Within PW91, orthorhombic GeZrO3 [Amm2, orthorhombic] (at the lattice parameters of GeSnO3) is found to have a direction-averaged hole mass m_h (harmonic mean) of 0.790 m_0.

2H beta-GaSe was studied in PBE+D3(BJ), where its direction-averaged hole mass m_h (harmonic mean) equals 0.215 m_0. In the lab, it shows a hole mass of 0.2 m_e (hexagonal, along c).

Within r2SCAN meta-GGA, an atomically thin sheet of InGaSe2 (at the lattice parameters of InGaS2) is found to have a direction-averaged hole mass m_h (harmonic mean) of 0.293 m_0.

Within DFT-LDA, monoclinic In2BrI [Cm, monoclinic] (remark: doubtful) is found to have a direction-averaged hole mass m_h (harmonic mean) of 0.192 m_0.

Within DFT (PBEsol), Li7NbO6 [R3] (-1% biaxial strain in the (0001) plane) is found to have a direction-averaged hole mass m_h (harmonic mean) of 1.201 m_0, an E_strained − E_unstrained of 1.041 meV per atom and a mean in-plane normal stress in the tension-positive convention of -1.861 GPa.

tetragonal SnSi4Ge5 [I-4, tetragonal] (uniaxial strain ∥ [001]: +1%) was studied in GLLB-SC, where its direction-averaged hole mass m_h (harmonic mean) equals 0.148 m_0.

Within DFT (PBE), tetragonal Ga2Al3Sb5 [I-4m2, tetragonal] (at p = 6 GPa) is found to have a direction-averaged hole mass m_h (harmonic mean) of 0.166 m_0.

Within rSCAN, tetragonal SrAu2O4 [I41/a, tetragonal] (remark: doubtful) is found to have a direction-averaged hole mass m_h (harmonic mean) of 3.290 m_0.

Within DFT (PBE), tetragonal BaPbZr2O6 [P4/mmm, tetragonal] (remark: doubtful) is found to have a direction-averaged hole mass m_h (harmonic mean) of 1.592 m_0.

Within DFT (PBEsol), an atomically thin sheet of NbS2Cl2 (at the lattice parameters of NbS2Br2) is found to have a direction-averaged hole mass m_h (harmonic mean) of 7.084 m_0.

Within AM05, cubic BaTiO3 [Pm-3m, cubic] (uniaxial strain ∥ [110]: -3.6%) (remark: doubtful) is found to have a direction-averaged hole mass m_h (harmonic mean) of 1.121 m_0.

rhombohedral InGa4P5 [R3m, rhombohedral] (at p = 0.5 GPa) was studied in DFT (PBE), where its direction-averaged hole mass m_h (harmonic mean) equals 0.224 m_0.

monoclinic Sn2ZrGeS4Se4 [C2, monoclinic] was studied in SCAN, where its direction-averaged hole mass m_h (harmonic mean) equals 1.219 m_0.

monoclinic MnBiS2Cl [C2/m, monoclinic] (+2% (001) biaxial strain) was studied in BLYP+U, where its direction-averaged hole mass m_h (harmonic mean) equals 0.698 m_0 and its maximum local spin moment equals 4.597 μ_B.

Within DFT (PBEsol), Pb2ZrHfO6 [Pmm2] (+2% biaxial strain in the (001) plane) (remark: doubtful) is found to have a direction-averaged hole mass m_h (harmonic mean) of 0.612 m_0.

Within DFT (PBE), orthorhombic Mg2Zn2S3Se [Amm2, orthorhombic] (+1% (100) biaxial strain) is found to have a direction-averaged hole mass m_h (harmonic mean) of 0.507 m_0, an E_strained − E_unstrained of 1.380 meV per atom and a mean in-plane normal stress in the tension-positive convention of 1.099 GPa.

Within DFT (PBE), rhombohedral Sr3CdPtO6 [R-3c, rhombohedral] is found to have a direction-averaged hole mass m_h (harmonic mean) of 1.754 m_0.

Within mBJ, monoclinic SnGe4Si7 [Cm, monoclinic] (uniaxial strain ∥ [010]: +1.5%) is found to have a direction-averaged hole mass m_h (harmonic mean) of 0.201 m_0.

Within DFT (PBEsol), monoclinic Sc3InN4 [C2/m, monoclinic] ((001) in-plane biaxial strain of -1.5%, no out-of-plane cell relaxation) is found to have a direction-averaged hole mass m_h (harmonic mean) of 0.406 m_0, an E_strained − E_unstrained of 8.905 meV per atom and a mean in-plane normal stress in the tension-positive convention of -8.171 GPa.

Within PBE+D3, hexagonal Ca5ZnO6 [P-6m2, hexagonal] ((0001) in-plane biaxial strain of +3%, no out-of-plane cell relaxation) is found to have a direction-averaged hole mass m_h (harmonic mean) of 3.467 m_0.

MgZn5O6 [Cm] (+1.2% uniaxial strain along [100]) was studied in DFT (PBE), where its direction-averaged hole mass m_h (harmonic mean) equals 0.583 m_0, its E_strained − E_unstrained equals 0.501 meV per atom and its uniaxial stress σ (positive in tension) equals 1.393 GPa.

Within r2SCAN meta-GGA, YCl3 [P63/m] (-1.6% uniaxial strain along [0001]) (remark: doubtful) is found to have a direction-averaged hole mass m_h (harmonic mean) of 1.285 m_0.

monoclinic HgAlGaS4 [P2, monoclinic] (shear strain of +1.5% between the [010] and [100] directions) was studied in DFT (PBEsol) (remark: doubtful), where its direction-averaged hole mass m_h (harmonic mean) equals 0.454 m_0.

monoclinic OsSbS [P21/c, monoclinic] (uniaxial strain ∥ [100]: +3%) was studied in DFT (PBEsol) (remark: doubtful), where its direction-averaged hole mass m_h (harmonic mean) equals 0.566 m_0.

hexagonal Fe2Se3O9 [P63/m, hexagonal] (uniaxial strain ∥ [0001]: +1.5%) was studied in DFT (PBEsol) (remark: not the ground state; doubtful), where its direction-averaged hole mass m_h (harmonic mean) equals 3.319 m_0.

Within DFT (PBEsol), monoclinic B2Nb2SO7 [Cm, monoclinic] is found to have a direction-averaged hole mass m_h (harmonic mean) of 1.287 m_0.

monoclinic HfZr2O6 [C2, monoclinic] was studied in DFT (PBE) (remark: doubtful), where its direction-averaged hole mass m_h (harmonic mean) equals 2.158 m_0.

Within TASK, hexagonal WMoSe4 [P-6m2, hexagonal] (+1.6% (0001) biaxial strain) is found to have a direction-averaged hole mass m_h (harmonic mean) of 0.709 m_0.

rhombohedral BiSb3SeTe5 [R3m, rhombohedral] (uniaxial strain ∥ [001]: +1.5%) was studied in PBE+D3(BJ) (remark: doubtful: the gap is so narrow that the bands may be inverted), where its direction-averaged hole mass m_h (harmonic mean) equals 0.099 m_0.

Within GFN1-xTB (tight binding), hexagonal BN (uniaxial strain ∥ [11-20]: -1.6%) (remark: doubtful) is found to have a direction-averaged hole mass m_h (harmonic mean) of 1.238 m_0.

orthorhombic KScTi2O6 [Amm2, orthorhombic] was studied in r2SCAN meta-GGA, where its direction-averaged hole mass m_h (harmonic mean) equals 1.690 m_0.

hexagonal CdS [P63mc, hexagonal] was studied in WC, where its direction-averaged hole mass m_h (harmonic mean) equals 0.283 m_0. Measurements on CdS (phase not stated) find a hole mass of 0.8 m_e (weighted average).